Calculated properties

Ta2WMoC4 (Pmm2) was studied in MACE-MPA-0 (machine-learned potential), where its formation enthalpy equals -0.2 eV per atom.
Sn2GeS2Se4 (P3m1) was studied in rVV10, where its formation enthalpy equals -0.3 eV per atom.
ScAgTe2 (P-3m1) was studied in PET-OMAD-S+D3(BJ) (machine-learned potential), where its formation enthalpy equals -0.8 eV per atom.
Within PET-MAD-S 1.6 (machine-learned potential), CsRbLi4I6 (C2/m) is found to have a formation enthalpy of -1.6 eV per atom.
Within GGA-PBEsol, Sc4Pd3AuAg4 (Imm2) is found to have a formation enthalpy of -0.6 eV per atom.
TiRuV2N4 (P3m1) was studied in PET-OMat-S (machine-learned potential), where its formation enthalpy equals -0.8 eV per atom.
Within DFT-LDA, Ti2Ru (P-3m1) (remark: doubtful: it includes the strain energy of another functional's geometry) is found to have a formation enthalpy of -0.4 eV per atom.
Within optPBE-vdW, InAlBSb3 (Pmn21) is found to have a formation enthalpy of 0.2 eV per atom.